clean (010) face of orthorhombic NiSi (Pnma, shortest axis b), surface Ni atom (bonded to 5 Si, and to As of the adsorbate; 0.1 Å below the adsorbate-free surface's top heavy atom) beside reacted AsH3 (split into AsH (on Ni and Si) and 2 × H (on Si)), coverage 0.89 per nm²
functional: r2SCAN+rVV10
remark: the thin slab distorts; the surface is metastable, as it has a lower form; other products may be lower
smallest bonded Ni–Si distance: 2.29 Å
longest Ni–Si bond: 2.65 Å
Ni–As(ads) bond length: 2.46 Å